Ba8O7(O2) in P4/mbm was studied in DFT (r2SCAN), where its net magnetic moment μ equals 0.0 μ_B/atom.
Within DFT (r2SCAN), CdSc4HfAs6O24 in Cm is found to have a net magnetic moment μ of 0.0 μ_B/atom.
molybdenum sulfide (MoS2) in P-62c was studied in hybrid DFT (HSE06), where its calculated Eg (direct) equals 1.81 eV.
Within derived from HSE06, and from the study of self-trapping (r2SCAN, with the carrier's self-interaction removed), with any spin-orbit correction, LiBrF4 in I-4 is found to have a calculated bandgap with any SOC correction, minus the depth of the hole polaron level of 2.05 eV.
The (001) facet of W-Rh compound WRh in Pmma was studied in DFT (r2SCAN) (remark: on (001), next to Rh and W), where its dissociative adsorption barrier of gas-phase H2O (r2SCAN) equals 0.07 eV, its energy barrier for H2O dissociation from the molecularly adsorbed state (r²SCAN) equals 0.50 eV, its transition-state energy ETS for dissociative adsorption of H2O (r²SCAN) equals 0.07 eV and its r2SCAN dissociative adsorption energy of H2O (adjacent fragments) equals -1.41 eV.
Experimentally, LiNbO3 (R3c) has an electron affinity of 1.5 eV. Within HSE06, as a correction to r2SCAN+rVV10, the (11-26) surface of paraelectric LiNbO3 in R-3c (remark: a learned potential puts a cut that couldn't be used 0.10 J/m² lower; the crystal distorts in a learned potential) is found to have an ionization energy I from DFT-HSE06 of 8.19 eV and an electron affinity χ calculated with HSE06 of 4.23 eV.
Within DFT (r2SCAN), Zr4CN3 in P6_3/mmc is found to have a ρ of 7.07 g/cm^3, a ΔE vs. competing phases of 32 meV per atom, an energy of cohesion of 7.30 eV/atom and a DOS at the Fermi level of 0.29 per eV per atom.
Cd4Cs5As2Te2I3 in P4/mmm was studied in DFT (r2SCAN), where its calculated bandgap energy equals 1.6 eV.